First-principles data

Crystal  Space group  Method  Atomic volume [Å³ per atom]
ordered In0.5Al0.5N  P3m1, trigonal  DFT-PBEsol  12.9
As2 B1 In1  P-4m2, tetragonal  PET-OMAD-S (machine-learned potential)  20.1